DFT results

Sc2Au2SnGe [P-4m2], Mn_Sc center (site 2 of 2), sublattice concentration 1/8; PBEsol; substitution energy: 2.95 eV
α-platinum dioxide [P-3m1], ultrathin sheet, layer count 1; HSE06@PBE; theoretical direct band gap: 3.703 eV